At the PBEsol level, tetragonal Al2 Fe1 Rh1 (P4/mmm) shows a ΔH$_f$ of -0.73 eV/atom.
At the HSE06 level, orthorhombic Cu1 Rh1 (Amm2) shows a volume per atom of 12.9 A^3/atom.
At the HSE06 level, monoclinic ordered Na$_{0.5}$Li$_{0.5}$AuF$_4$ (C2/m) shows a theoretical E$_{gap}$ of 4.52 eV.
According to AM05, trigonal Ba1 Ge2 La1 Sn2 (P$\bar{3}$m1) has an electronic density of states near the Fermi level (within about 0.2 eV) of 0.502 states/eV per atom.
According to OFR2, Pt5Cd (P4/mmm) has a ΔH$_f$ of -0.10 eV/atom.
At the PET-OMat-S (machine-learned potential) level, HfTiMoCu (F-43m) (remark: without LO-TO splitting) shows a highest-frequency Γ mode without LO–TO splitting of 224 cm^-1.
At the rev-vdW-DF2 level, tetragonal Ag3 La1 Si1 (I4mm) shows a theoretical E$_{gap}$ of 0.00 eV.
According to optB86b-vdW, hexagonal Al5 Cu1 Rh4 (P$\bar{6}$m2) has an electronic density of states near the Fermi level (within about 0.2 eV) of 0.618 states/eV per atom.